Calculated properties

MnI3 in P63/mcm, No. 193 (↑↑↓↓) was studied in DFT-HSE06, where its magnetization M equals 0.00 μB/atom.

Within GLLB-SC, Sr2SnGeP4 in I-4, No. 82 is found to have a calculated Eg^dir of 2.176 eV.